La2ZnIrO6 (P21/c) / PBEsol / calculated band-gap energy: 0.00 eV
Hf$_2$CrN$_3$ (I4/mmm) / HSE06 / calculated band-gap energy: 0.00 eV
Ca$_5$Ir$_3$S$_4$O$_8$ (Amm2) / vdW-DF-cx / calculated band-gap energy: 0.00 eV
LaCu2, (110) film, about 13 Å thick, with Ge for the outermost Cu / r2SCAN / calculated band-gap energy: 0.00 eV
TaMoRh$_8$ (Cmmm) / HISS / calculated band-gap energy: 0.00 eV
Sc5HfZn6 (Cmmm), (010) surface, 7.0 Å film / HSE06 / calculated band-gap energy: 0.00 eV
Fe$_2$Ga$_3$(0001) (P$\bar{3}$m1), 4.9 Å film / HSEsol / calculated band-gap energy: 0.00 eV
CsYMnBr$_6$ (P312) / HSE06 / calculated band-gap energy: 4.75 eV
Cd$_2$Pt$_3$Si (R$\bar{3}$m) / N12 / calculated band-gap energy: 0.00 eV
Sc$_4$Ta$_2$B$_3$C (P1) / HSEsol / calculated band-gap energy: 0.00 eV
Zr$_6$FeCo$_5$(010) (Cmmm), 13.3 Å film / PBEsol / calculated band-gap energy: 0.00 eV
CoAu5, (101) film, about 11 Å thick ({331} on the underlying cubic axes), with Ag for the outermost Au / HSE12 / calculated band-gap energy: 0.00 eV